Calculated properties

* sodium lanthanum iron oxide NaLa2FeO6 in R-3, manganese substitutional on iron (Mn_Fe), sublattice concentration 1/4: r²SCAN lattice parameter a 5.681 Å, cell parameter along the c axis 13.18 Å, ⟨d⟩ from the doped site to its 6 NNs 1.858 Å, change in cell volume per atom 0.252 %
* Mo4S5Se2Te, sheet: r²SCAN lattice parameter a 3.263 Å, length of lattice vector b 11.26 Å, thickness between the outermost atoms 3.671 Å
* Y-Zn-Al compound Y3Zn4Al7 in C2/m, magnesium substitutional on zinc (Mg_Zn) (9-fold site), sublattice concentration 1/12: r²SCAN lattice parameter a 15.88 Å, length of lattice vector b 4.207 Å, cell parameter along the c axis 9.872 Å, ⟨d⟩ from the doped site to its 9 NNs 2.892 Å, change in cell volume per atom 1.288 %
* wurtzite InN: r²SCAN lattice parameter a 3.548 Å, cell parameter along the c axis 5.721 Å; vs experiment: a = 3.533, c = 5.693 Å (300 K)
* Y8GeAs4S3 in R-3m, tin substitutional on arsenic (Sn_As) (site 2 of 2), sublattice concentration 1/8: r²SCAN lattice parameter a 8.157 Å, cell parameter along the c axis 19.92 Å, ⟨d⟩ from the doped site to its 6 NNs 2.945 Å, change in cell volume per atom 1.555 %
* magnesium vanadium oxide MgV2O4 in I41/amd: r²SCAN lattice parameter a 5.855 Å, cell parameter along the c axis 8.584 Å
* Mn3Al9Si in P63/mmc, Mg substituting for Mn, 1 in 6: r²SCAN lattice parameter a 7.546 Å, cell parameter along the c axis 7.712 Å, ⟨d⟩ from the doped site to its 12 NNs 2.682 Å, change in cell volume per atom 2.736 %
* Ba2P7I in P21/m, sulfur substitutional on phosphorus (S_P) (site 5 of 5), sublattice concentration 1/28: HSE06 lattice parameter a 6.379 Å, length of lattice vector b 7.002 Å, cell parameter along the c axis 12.21 Å, ⟨d⟩ from the doped site to its 3 NNs 2.514 Å, change in cell volume per atom -0.026 %
* PbSn2S2Se in Cmc21: HSE06 lattice parameter a 17.96 Å, length of lattice vector b 6.194 Å, cell parameter along the c axis 6.089 Å, crystallographic density D_x 5.763 g/cc, mean NN distance 2.716 Å, shortest interatomic distance d_min 2.589 Å
* scandium copper zinc silicide Sc3CuZn3Si2 in P-62m: r²SCAN lattice parameter a 6.439 Å, cell parameter along the c axis 4.048 Å, crystallographic density D_x 5.149 g/cc, mean NN distance 2.580 Å, shortest interatomic distance d_min 2.505 Å
* Ti-Ta-W-Al compound TiTaWAl in P4mm: r²SCAN lattice parameter a 3.281 Å, cell parameter along the c axis 6.102 Å, crystallographic density D_x 11.12 g/cc, mean NN distance 2.758 Å, shortest interatomic distance d_min 2.744 Å
* Mg4AgGa5 in P4/mmm: r²SCAN lattice parameter a 3.013 Å, cell parameter along the c axis 19.89 Å, crystallographic density D_x 5.094 g/cc, mean NN distance 2.902 Å, shortest interatomic distance d_min 2.851 Å
* Zr3Ti3GeSi2 in P31m, tantalum substitutional on titanium (Ta_Ti), sublattice concentration 1/9: r²SCAN lattice parameter a 7.067 Å, cell parameter along the c axis 3.705 Å, ⟨d⟩ from the doped site to its 12 NNs 2.943 Å, change in cell volume per atom 0.191 %
* Cu3ZnAl2 in Imma: r²SCAN lattice parameter a 4.165 Å, length of lattice vector b 5.841 Å, cell parameter along the c axis 12.53 Å
* cubic perovskite BaZrO3, hafnium substitutional on barium (Hf_Ba), sublattice concentration 1/8: GGA-PBEsol lattice parameter a 4.168 Å, ⟨d⟩ from the doped site to its 12 NNs 2.759 Å, change in cell volume per atom -0.958 %
* Sr2CaRuO6 in P21/c, Bi substituting for Ru, 1 in 4: r²SCAN lattice parameter a 5.769 Å, length of lattice vector b 5.900 Å, cell parameter along the c axis 10.01 Å, ⟨d⟩ from the doped site to its 6 NNs 2.090 Å, change in cell volume per atom 2.568 %